Simulation summary

| compound | case | method | remark | result |
|---|---|---|---|---|
| amorphous SiO2 with 4.1 OH per nm² | reaction O-H* + B2H6 → O-BH2* + BH3* + H2 (with further changes of bonds), 1.45 nm² cell, gas at 10 Pa | transition-state theory on rev-vdW-DF2//r2SCAN+rVV10 | this method missed its lab check on sticking probabilities; one patch of a glass that a learned potential made; other bonds change too; the slab has a lower form | Arrhenius activation energy of the reaction from the adsorbed state at 250 °C 0.90 eV; log10 of the rate constant from the adsorbed state in s⁻¹ at 250 °C 2.4; log kb (base 10, backward reaction, s⁻¹) at 250 °C 2.6; log10 of the fraction of impinging molecules that react at 250 °C -9.5 |
| bare W(110) slab | reaction Hf(NMe2)4 → C8H23HfN4* + H* (by C-H scission; Hf(NMe2)4 = tetrakis(dimethylamido)hafnium) at a full inhibitor layer of benzenethiol (bound by PhSH → C6H5* + S* + ½ H2; 2.0 per nm²), A = 1.48 nm², P = 10 Pa | transition-state theory on r2SCAN+rVV10 | not checked against measurements; an unconfirmed saddle; with estimated vibrations | Arrhenius activation energy of the reaction from the adsorbed state at 250 °C 0.32 eV; log10 A (s⁻¹), reaction from the adsorbed state, 250 °C 8.5; log10 of the rate constant from the adsorbed state in s⁻¹ at 250 °C 5.4; log10 of the fraction of impinging molecules that react at 250 °C -5.0 |
| amorphous Si₃N₄ film surface with NH₂ and NH site densities of 4.3 and 4.3 nm⁻², respectively | reaction APTES → C9H22NO3Si* + H* (by N-H scission, opening one of the surface's Si-N bonds; APTES = (3-aminopropyl)triethoxysilane), A = 1.16 nm², P = 10 Pa | transition-state theory on ωB97M-V//r2SCAN+rVV10 | r2SCAN+rVV10 missed its lab check on sticking probabilities; crowded by its periodic images; its edge-sharing tetrahedra may be unusually reactive; one patch of a glass that a learned potential made; the slab has a lower form | Arrhenius activation energy of the reaction from the adsorbed state at 250 °C 1.39 eV; log10 of the rate constant from the adsorbed state in s⁻¹ at 250 °C 0.5; log kb (base 10, backward reaction, s⁻¹) at 250 °C 0.9; base-10 logarithm of the per-site forward rate in s⁻¹ at 250 °C, assuming no reverse reaction -3.4 |
| NH/TiN(111) (1 ML, adsorbed at the next-layer N sites) | reaction N-H* + MoO2Cl2 → N-MoO2Cl* + HCl, A = 0.93 nm², P = 10 Pa | transition-state theory on r2SCAN+rVV10 | this method missed its lab check on sticking probabilities; crowded by its periodic images; the adsorbed molecule is an ion | Arrhenius activation energy of the reaction from the adsorbed state at 250 °C 1.17 eV; log10 A (s⁻¹), reaction from the adsorbed state, 250 °C 11.4; log10 of the rate constant from the adsorbed state in s⁻¹ at 250 °C 0.1 |
| amorphous HfO₂ surface bearing 6.7 OH groups per nm² | reaction [C2H5O]* + Hf(NMe2)4 → NMe2* + [C2H5O]Hf(NMe2)3 (Hf(NMe2)4 = tetrakis(dimethylamido)hafnium) at a full inhibitor layer of ethanol (bound by EtOH + OH* → C2H5O* + H2O; 5.9 per nm²), A = 1.19 nm², P = 10 Pa | transition-state theory on rev-vdW-DF2//r2SCAN+rVV10 | not checked against measurements; from a constrained structure, not a true saddle; one patch of a glass that a learned potential made; with estimated vibrations | Arrhenius activation energy of the reaction from the adsorbed state at 250 °C 2.67 eV; log10 of the rate constant from the adsorbed state in s⁻¹ at 250 °C -18.3; log kb (base 10, backward reaction, s⁻¹) at 250 °C -6.9; log10 of the fraction of impinging molecules that react at 250 °C -31.9 |
| amorphous Al2O3 with 7.2 OH per nm² | reaction [C6H6N]* + WCl5 → Cl* + [C6H6N]WCl4 at a full inhibitor layer of aniline (bound by aniline + OH* → C6H6N* + H2O; 4.5 per nm²), less one molecule per cell,, 1.11 nm² cell, gas at 10 Pa | transition-state theory on rev-vdW-DF2//r2SCAN+rVV10 | not checked against measurements; one patch of a glass that a learned potential made; the slab has a lower form; with estimated vibrations | Arrhenius activation energy of the reaction from the adsorbed state at 400 °C 0.60 eV; log10 of the rate constant from the adsorbed state in s⁻¹ at 400 °C 6.4; log10 of the fraction of impinging molecules that react at 400 °C -7.2 |
| amorphous MoO₃ surface bearing 4.1 OH groups per square nanometer, a model of the native oxide on Mo metal | reaction MoOCl4 → MoOCl3* + Cl*, A = 1.46 nm², P = 10 Pa | transition-state theory on optB88-vdW//r2SCAN+rVV10 | r2SCAN+rVV10 missed its lab check on sticking probabilities; from a constrained structure, not a true saddle; one patch of a glass that a learned potential made; with estimated vibrations | Arrhenius activation energy of the reaction from the adsorbed state at 250 °C 0.70 eV; log10 of the rate constant from the adsorbed state in s⁻¹ at 250 °C 5.8; log kb (base 10, backward reaction, s⁻¹) at 250 °C 5.6; base-10 logarithm of the per-site forward rate in s⁻¹ at 250 °C, assuming no reverse reaction 1.2 |
| bare Ru(0001) slab | reaction Ru(EtCp)2 → C14H17Ru* + H* (by C-H scission; Ru(EtCp)2 = bis(ethylcyclopentadienyl)ruthenium) at a full inhibitor layer of trichloro(propyl)silane (bound by Si(nPr)Cl3 → SiC3H7Cl* + 2 Cl*; 1.3 per nm²), less one molecule per cell,, A = 1.57 nm², P = 10 Pa | transition-state theory on r2SCAN+rVV10 | not checked against measurements; with estimated vibrations | Arrhenius activation energy of the reaction from the adsorbed state at 250 °C 0.34 eV; log10 A (s⁻¹), reaction from the adsorbed state, 250 °C 13.1; log10 of the rate constant from the adsorbed state in s⁻¹ at 250 °C 9.8; log kb (base 10, backward reaction, s⁻¹) at 250 °C 6.8; log10 of the fraction of impinging molecules that react at 250 °C 0.0 |
| bare Cu(111) slab | reaction Hf(OiPr)4 → Hf(OiPr)3* + OiPr* (Hf(OiPr)4 = tetraisopropoxohafnium) at a full inhibitor layer of acetylacetone (enol) (bound by Hacac → C5H7O2* + ½ H2; 2.7 per nm²), A = 1.48 nm², P = 10 Pa | transition-state theory on rev-vdW-DF2//r2SCAN+rVV10 | not checked against measurements; an unconfirmed saddle; the inhibitors move aside, over an unknown barrier; with estimated vibrations | Arrhenius activation energy of the reaction from the adsorbed state at 250 °C 0.53 eV; log10 of the rate constant from the adsorbed state in s⁻¹ at 250 °C 8.0; base-10 logarithm of the per-site forward rate in s⁻¹ at 250 °C, assuming no reverse reaction -1.7 |